We ran WC on 1T-molybdenum(IV) telluride (remark: doubtful: it includes the strain energy of another functional's geometry) and found that its energy relative to the P21/m structure is 168.2 meV/atom.
When molybdic oxide (MoO₃) (space group No. 63) is calculated with PET-MAD-S 1.6 (machine-learned potential) (remark: doubtful: it includes the strain energy of another functional's geometry), the energy relative to the P21/m structure is 18.26 meV/atom.